First-principles data

crystal; symmetry; case; method; remark; ⁵⁵Mn isotropic hyperfine coupling constant [MHz]; axial hyperfine constant b(⁵⁵Mn) (A∥ = A_iso + 2b) [MHz]
C; Fd-3m; Mn on C's site, charge +1, spin 1, about C3v symmetry, nucleus: Mn with 12 C at 1.77 to 2.56 Å, part of the defect and with the most spin; DD-PBE0 on HSE06 geometries; "transition-metal guests' couplings missed their lab check; the orbital term is left out, and may be large"; -24.8; 1.17
wurtzite GaN; P63mc; In on Ga's site next to Mn on Ga's site, charge -1, spin 5/2, about Cs symmetry, nucleus: Mn with 4 N at 2.06 to 2.07 Å, part of the defect and with the most spin; PBEsol on HSE06 geometries; "transition-metal guests' couplings missed their lab check; the orbital term is left out, and may be large"; -85.0; 0.40
hafnium orthosilicate; I4₁/amd; Mn on the Hf site (MnHf), charge -1, spin 2, about C2v symmetry, nucleus: Mn with 6 O at 1.97 to 2.22 Å, part of the defect and with the most spin; PBEsol on HSE06 geometries; "transition-metal guests' couplings missed their lab check; the orbital term is left out, and may be large"; -133; -28.6